First-principles data

We ran r2SCAN on a Zn atom (neighbours O at 1.91, 2.01 and 2.05 Å; H at 1.67 Å; nearest metal Zn at 2.66 Å; 1.67 Å from the defect) at an O vacancy with one H 4.0 Å away (charge -1; as H on metal; the missing O was bonded to 2 In and 2 Zn; the metals nearest to the vacant site are In at 1.3 Å, In at 1.7 Å, In at 2.8 Å, Zn at 3.8 Å and Ga at 3.8 Å) in a-InGaZnO (In:Ga:Zn = 3:1:2) (remark: not checked against measurements; a learned potential made the glass; metals trap two of the electrons, and in HSE06 such forms are almost never as stable as charge +1; without the cell's charged background, about 0.2 eV higher per unit of positive charge; with the core hole its sign may differ) and found that its Zn 1s binding energy shift without final-state effects, relative to the Zn average in the defect-free film is 0.54 eV and its ΔE_B(Zn 1s, initial state) with respect to the same site in the defect-free cell is 0.42 eV.
We ran LAK on r²SCAN geometries on an O atom (neighbours Ga at 1.87 Å (which has 5 O), Zn at 1.93 Å (4 O), Zn at 2.10 Å (4 O); 2.51 Å from the defect) at an O vacancy holding two H (charge +1; as two H on metals; the missing O was bonded to 2 Ga and 1 Zn; nearest metals Ga at 1.8 Å, Ga at 2.2 Å, Zn at 2.3 Å, Ga at 2.9 Å and Ga at 3.2 Å) in amorphous gallium zinc oxide with an atomic Ga:Zn ratio of 5:1 (remark: a learned potential made the glass; the structure isn't a minimum in HSE06; this form is never the stable one in HSE06) and found that its atomic s spin population ρ_s in the PAW sphere is 0.002 electrons and its n_p↑ − n_p↓ within the atomic PAW sphere is 0.062 electrons.